Calculations on interstitial H in zinc-blende ZnSe (F-43m) (charge -1, C2v symmetry) with PBEsol at r²SCAN's lattice (remark: the structure may be metastable in r2SCAN) yield a mean bond length d_H–Zn from the defect H to its 2 nearest Zn atoms (64-atom host supercell, 1×1×1 k-mesh) of 1.755 Å.